{"formula": "Fm-3m Al(111) on P63/mmc Re(0001)", "xc": "r²SCAN+rVV10", "work of separation (WoS) [J m-2]": 4.86, "shortest distance across the interface [Å]": 2.70, "Φ(Al) − Φ(Re) [eV]": -1.06}
{"formula": "cubic erbium arsenide (100)/hexagonal pentatitanium trisilicide (10-10) interface", "xc": "r²SCAN+rVV10", "work of separation (WoS) [J m-2]": 2.60, "shortest distance across the interface [Å]": 2.47, "Φ(ErAs) − Φ(Ti5Si3) [eV]": 0.41}
{"formula": "tetragonal copper aluminum diselenide (101)/tetragonal germanium dioxide (110) interface", "xc": "r²SCAN+rVV10", "work of separation (WoS) [J m-2]": 1.06, "shortest distance across the interface [Å]": 1.89, "interfacial dipole shift [eV]": 0.11}